DFT-r2SCAN run on orthorhombic GaH₅Sr in Pnma, no. 62, for T = 300 K finished: κL along b in a single 100 nm grain = 3.0 W/(m·K)
DFT-r2SCAN run on triclinic B₄CaF₂O₆ in P1̄, no. 2, for T = 300 K finished: a-axis lattice thermal conductivity of a single 100 nm grain = 2.7 W/(m·K), κL along b in a single 100 nm grain = 3.0 W/(m·K), intragranular κ_lat along the c axis (grain size 100 nm) = 1.2 W/(m·K)
r2SCAN+U run on triclinic BaCoO₈S₂ in P1̄, no. 2, for T = 300 K finished: a-axis lattice thermal conductivity of a single 100 nm grain = 1.3 W/(m·K), κL along b in a single 100 nm grain = 1.3 W/(m·K), intragranular κ_lat along the c axis (grain size 100 nm) = 0.95 W/(m·K)
DFT-r2SCAN run on witherite (BaCO₃) in Pnma, no. 62, for T = 300 K finished: a-axis lattice thermal conductivity of a single 100 nm grain = 2.1 W/(m·K), κL along b in a single 100 nm grain = 2.4 W/(m·K), intragranular κ_lat along the c axis (grain size 100 nm) = 2.3 W/(m·K)
DFT-r2SCAN run on rhombohedral C₃In₂N₆ in R3̄c, no. 167, for T = 600 K finished: intragranular κ_lat along the c axis (grain size 100 nm) = 4.3 W/(m·K)
DFT-r2SCAN run on trigonal C₆Mn₂N₆Os in P3̄1m, no. 162, for T = 300 K finished: intragranular κ_lat along the c axis (grain size 100 nm) = 3.1 W/(m·K)
DFT-r2SCAN run on monoclinic B₃Ca₄O₁₀Y in Cm, no. 8, for T = 300 K finished: a-axis lattice thermal conductivity of a single 100 nm grain = 1.6 W/(m·K), intragranular κ_lat along the c axis (grain size 100 nm) = 2.2 W/(m·K)
DFT-r2SCAN run on rhombohedral B₆Ba₂MgO₁₂ in R3̄, no. 148, for T = 600 K finished: intragranular κ_lat along the c axis (grain size 100 nm) = 1.1 W/(m·K)
r2SCAN+rVV10 run on orthorhombic NO₄Y in Pcca, no. 54, for T = 300 K finished: a-axis lattice thermal conductivity of a single 100 nm grain = 4.3 W/(m·K), κL along b in a single 100 nm grain = 0.96 W/(m·K), intragranular κ_lat along the c axis (grain size 100 nm) = 4.6 W/(m·K)
DFT-r2SCAN run on monoclinic O₁₀Sc₂Se₃ in P2₁/c, no. 14, for T = 300 K finished: a-axis lattice thermal conductivity of a single 100 nm grain = 1.1 W/(m·K)
DFT-r2SCAN run on triclinic InAsO₄·H₂O in P1̄, no. 2, for T = 300 K finished: a-axis lattice thermal conductivity of a single 100 nm grain = 3.2 W/(m·K), κL along b in a single 100 nm grain = 4.0 W/(m·K), intragranular κ_lat along the c axis (grain size 100 nm) = 3.8 W/(m·K)
DFT-r2SCAN run on monoclinic LuNbO₄ in C2/m, no. 12, for T = 600 K finished: a-axis lattice thermal conductivity of a single 100 nm grain = 1.5 W/(m·K), κL along b in a single 100 nm grain = 4.3 W/(m·K), intragranular κ_lat along the c axis (grain size 100 nm) = 1.6 W/(m·K)
r2SCAN+U run on monoclinic Fe₂O₇P₂ in P2₁/c, no. 14, for T = 300 K finished: intragranular κ_lat along the c axis (grain size 100 nm) = 1.5 W/(m·K)
DFT-r2SCAN run on trigonal C₆Cd₂N₆Ru in P3̄1m, no. 162, for T = 300 K finished: a-axis lattice thermal conductivity of a single 100 nm grain = 1.8 W/(m·K), κL along b in a single 100 nm grain = 1.8 W/(m·K), intragranular κ_lat along the c axis (grain size 100 nm) = 2.2 W/(m·K)
DFT-r2SCAN run on monoclinic O₅SSn in C2/c, no. 15, for T = 300 K finished: a-axis lattice thermal conductivity of a single 100 nm grain = 2.5 W/(m·K), κL along b in a single 100 nm grain = 1.7 W/(m·K), intragranular κ_lat along the c axis (grain size 100 nm) = 3.6 W/(m·K)
DFT-r2SCAN run on ZnSO4·H2O in C2/c, at 300 K finished: a-axis lattice thermal conductivity of a single 100 nm grain = 3.2 W/(m·K), κL along b in a single 100 nm grain = 2.5 W/(m·K), intragranular κ_lat along the c axis (grain size 100 nm) = 2.4 W/(m·K)